Computed values

With r2SCAN, we obtain for intermetallic Hf$_6$MnOs$_5$ [Immm, #71] an E$_{form}$ of -0.7 eV/atom.
With r2SCAN, we obtain for Zn$_4$Se$_3$S [R3m, #160] an E$_{form}$ of -0.9 eV/atom.
With r2SCAN, we obtain for intermetallic FeIr$_8$ [I4/mmm, #139] an E$_{form}$ of 0.0 eV/atom.
Calculations on Sc$_6$Hf$_4$C$_8$Bi [P2$_1$/m, #11] with r2SCAN yield an E$_{form}$ of -0.8 eV/atom.